{"formula": "YbPd2Si", "sg": "Pnma", "case": "(010) facet, 10.3 Å slab", "xc": "HSE06", "work function Φ [eV]": 3.68}
{"formula": "kotulskite (PdTe)", "sg": "P63/mmc", "case": "(10-10) surface, 7.2 Å film", "xc": "HSE06", "remark": "doubtful", "work function Φ [eV]": 4.92}
{"formula": "W4Mo4Cr", "sg": "Fmmm", "case": "(010) facet, 9.3 Å slab", "xc": "HSE12s", "work function Φ [eV]": 4.27}
{"formula": "Co3Zn", "sg": "P-6m2", "case": "(11-20) surface, 7.5 Å film", "xc": "LDA", "work function Φ [eV]": 4.33}
{"formula": "Sc2ZrNiAu2Al3", "case": "(010) thin film, ~12 Å thick ({10-10} of the parent hexagonal lattice)", "xc": "HSE12s", "work function Φ [eV]": 3.90}
{"formula": "AgZn4", "sg": "Immm", "case": "(001) facet, 13.6 Å slab", "xc": "r²SCAN", "work function Φ [eV]": 4.13}
{"formula": "Ag5Al3", "sg": "C2/m", "case": "(100) surface, 9.2 Å film", "xc": "r²SCAN", "work function Φ [eV]": 4.26}
{"formula": "SrPdAgAs2", "sg": "P4/nmm", "case": "(100) facet, 8.8 Å slab", "xc": "MS-B86bl", "work function Φ [eV]": 3.82}
{"formula": "Cu2PS4", "sg": "I-42m", "case": "(101) facet, 13.8 Å slab", "xc": "PBEsol", "work function Φ [eV]": 5.69}
{"formula": "ordered Ag3In0.5Al0.5", "sg": "R-3", "case": "(11-20) facet, 3.8 Å slab", "xc": "r2SCAN+SOC", "work function Φ [eV]": 4.30}
{"formula": "SrPdSb", "sg": "P6_3/mmc", "case": "(11-20) facet, 11.2 Å slab", "xc": "HISS", "work function Φ [eV]": 4.16}
{"formula": "HfZr2Ti2N5", "sg": "Immm", "case": "(001) surface, 15.6 Å film", "xc": "r2SCAN+SOC", "work function Φ [eV]": 3.28}
{"formula": "InTeS2", "sg": "R-3m", "case": "(10-10) facet, 10.9 Å slab", "xc": "r²SCAN", "work function Φ [eV]": 5.33}
{"formula": "Zr2TiCu", "case": "(110) thin film, about 11 Å thick, with gold in place of the outermost copper", "xc": "PBEsol", "work function Φ [eV]": 4.04}
{"formula": "Bi2InSbTe6", "case": "(010) thin film, around 10 Å in thickness, indices relative to the ordered structure's axes, outermost Sb exchanged for Sc", "xc": "PBEsol", "work function Φ [eV]": 4.05}
{"formula": "Ca2RhIn3", "sg": "P6_3/mmc", "case": "(10-10) facet, 15.3 Å slab", "xc": "PBEsol", "work function Φ [eV]": 3.24}
{"formula": "Hf2TaIr", "sg": "P4/mmm", "case": "(110) surface, 9.2 Å film", "xc": "r²SCAN", "work function Φ [eV]": 4.21}
{"formula": "Co2Si", "sg": "Pnma", "case": "(110) surface, 8.8 Å film", "xc": "PBEsol", "work function Φ [eV]": 4.77}
{"formula": "PdCu3", "sg": "I4/mmm", "case": "(100) facet, 3.7 Å slab", "xc": "HISS+SOC", "remark": "doubtful: the k-mesh, or the interpolation on it, may be too coarse", "work function Φ [eV]": 4.67}
{"formula": "Sc2GeSe", "sg": "R-3m", "case": "(10-10) facet, 6.6 Å slab", "xc": "HSE06", "work function Φ [eV]": 3.73}
{"formula": "ordered RuGe0.5Sn0.5", "sg": "P4/mmm", "case": "(110) facet, 8.7 Å slab", "xc": "optB88-vdW", "work function Φ [eV]": 4.78}
{"formula": "Ni2Ga2Al", "case": "(11-20) film, about 8 Å thick (on the ordered crystal's own axes), with Sn for the outermost Al", "xc": "LDA", "work function Φ [eV]": 4.81}
{"formula": "Hf4IrAu", "sg": "P4/mmm", "case": "(110) facet, 4.6 Å slab", "xc": "MS1", "work function Φ [eV]": 3.93}
{"formula": "Zr3Co2PdAl3", "sg": "P-62m", "case": "(10-10) facet, 6.0 Å slab", "xc": "r2SCAN+rVV10", "work function Φ [eV]": 3.70}
{"formula": "Au4Sn2Bi3", "sg": "C2/m", "case": "(001) surface, 8.1 Å film", "xc": "PBEsol", "work function Φ [eV]": 4.23}
{"formula": "Nb7Rh6", "sg": "R-3m", "case": "(10-11) facet, 13.3 Å slab", "xc": "EV93", "work function Φ [eV]": 3.67}
{"formula": "U2BiN2", "sg": "I4/mmm", "case": "(101) facet, 3.7 Å slab", "xc": "PBEsol", "work function Φ [eV]": 2.64}
{"formula": "TiRhCoSn", "sg": "F-43m", "case": "(110) facet, 4.4 Å slab", "xc": "GAM", "remark": "not the ground state", "work function Φ [eV]": 3.90}
{"formula": "VWRu", "case": "(100) thin film, about 8 Å thick, with osmium in place of the outermost ruthenium", "xc": "vdW-DF3-opt2", "work function Φ [eV]": 4.36}
{"formula": "Y3ZnGa2", "sg": "P4/mmm", "case": "(110) surface, 7.4 Å film", "xc": "HSE06", "remark": "doubtful: the cell's symmetry or starting geometry may have kept it from a lower structure", "work function Φ [eV]": 3.65}
{"formula": "AgCu", "sg": "P4/nmm", "case": "(100) facet, 8.5 Å slab", "xc": "HSE06", "work function Φ [eV]": 4.17}
{"formula": "Zr2AlSi2", "sg": "C2/c", "case": "(010) facet, 10.4 Å slab", "xc": "HSE06", "work function Φ [eV]": 3.75}